Simulation summary

HSE gives Cu3Ag6In2 [C2/m] a theoretical band gap of 0.0 eV.

SG4 predicts that ScWN3 (scandium tungsten nitride) [Pmc21, #26] has an energy at which optical absorption first reaches 10 per micrometre of 2.304 eV, a reflectance at 589 nm of 37.66 %, a real part of the complex refractive index at 589 nm of 4.165, an absorption index k at 589 nm of 0.213, a real part of the complex refractive index at 193 nm of 1.887 and an absorption index k at 193 nm of 2.146.

GGA-PBEsol predicts that the Cr-Ru-Ir-Ga compound CrRuIrGa [R3m, #160] (uniaxial strain ε = +1% along [1-100]) has a magnetic moment per atom of 0.0 μB per atom.

r²SCAN predicts that SrMn2N3 (strontium manganese nitride) [Cmcm, #63] has a D_calc of 4.801 g/cm3, a mean nearest-neighbor separation of 1.977 Å, a cell parameter a of 7.458 Å, a unit cell dimension b of 9.500 Å, a lattice constant c of 4.677 Å and an avg. NN distance at the Sr site (18 neighbors) of 3.174 Å.

HSE predicts that MnNaPO5 [P-1, #2] (shear strain of +4.5% between the [001] and [010] directions) has a theoretical direct gap Eg,dir of 2.374 eV and a highest spin moment of any atom of 2.754 μ_B.

r²SCAN gives Ga7PAs6 [R3m] a D_calc of 5.135 g/cm3, a mean nearest-neighbor separation of 2.431 Å, a cell parameter a of 3.985 Å, a lattice constant c of 68.31 Å and an avg. NN distance at the Ga site (4 neighbors) of 2.440 Å.

vdW-DF-cx gives C6Cl4S4 [P21/c, #14] (uniaxial strain ε = +2.4% along [001]) an electron effective mass m* of 1.63 mₑ.

r²SCAN predicts that CaMn2P2 [P-3m1] (remark: doubtful) has a volume of 18 Å³/atom.